Calculated properties

Q: What does r2SCAN give for thallium replacing cesium (Tl_Cs) in hexagonal CsTaTe3 (space group P6_3/mmc) (sublattice concentration 1/6) (remark: doubtful: the cells may differ in a second way, such as a distortion that only some of them made, so their differences needn't come from the stated change)?
A: The DOS near E$_F$ (about ±0.4 eV) is 0.338 states/eV per atom.

Task: estimate the rev-vdW-DF2 result for a neutral Nb vacancy (site 1 of 2) in TaNb4N5 (space group P-6m2) (40-atom cell).
Answer: DOS near E$_F$ (about ±0.4 eV) 0.235 states/eV per atom

Task: estimate the PBE result for MoAu (space group R-3m).
Answer: DOS near E$_F$ (about ±0.4 eV) 1.428 states/eV per atom, unscreened plasma energy averaged over polarisation directions 6.342 eV, ω$_p$ (basal plane) 6.332 eV, Drude plasma frequency for light polarized along c 6.360 eV, ρ$_{0λ}$ averaged over transport directions 5.100 10⁻¹⁶ Ω m² and (ρλ)_ab 5.131 10⁻¹⁶ Ω m²

Task: estimate the PBEsol result for a neutral Li-on-Hg antisite in LiHg2Bi (space group Fm-3m) (32-atom cell).
Answer: DOS near E$_F$ (about ±0.4 eV) 0.339 states/eV per atom

Q: What does PBE give for Ag$_3$In (space group Fmmm, #69)?
A: The DOS near E$_F$ (about ±0.4 eV) is 0.282 states/eV per atom.

Q: What does PBEsol give for TaNbCo6 (space group P-6m2)?
A: The DOS near E$_F$ (about ±0.4 eV) is 1.080 states/eV per atom.

Q: What does LDA give for Zr2CS MAX phase (space group P63/mmc)?
A: The DOS near E$_F$ (about ±0.4 eV) is 0.238 states/eV per atom.

Q: What does PW91 give for a Pb$_\text{Sn}$ center in A15 V$_3$Sn (25% Pb-doped) (remark: doubtful)?
A: The DOS near E$_F$ (about ±0.4 eV) is 1.196 states/eV per atom.

Q: What does PBEsol give for Ti$_3$Co$_3$GeSi$_2$ (space group P$\bar{6}$2m, #189)?
A: The DOS near E$_F$ (about ±0.4 eV) is 0.719 states/eV per atom.

Q: What does PBEsol give for a neutral Ir vacancy in TiIrSi (space group Pnma) (24-atom cell) (remark: doubtful: the average over energy may be far from the value at the Fermi level itself, and can even change the other way)?
A: The DOS near E$_F$ (about ±0.4 eV) is 0.682 states/eV per atom.

Task: estimate the LAK result for an In$_\text{Ta}$ center (site 2 of 4) in TaSiC$_2$ (space group P3m1, #156) (25% In-doped).
Answer: DOS near E$_F$ (about ±0.4 eV) 0.223 states/eV per atom

Q: What does PBEsol give for Co$_3$Cu$_3$Sn$_2$ (space group Pmm2, #25)?
A: The DOS near E$_F$ (about ±0.4 eV) is 0.900 states/eV per atom, the spin polarization near the Fermi level is -40.71 % and the largest on-site spin moment is 1.007 μ_B.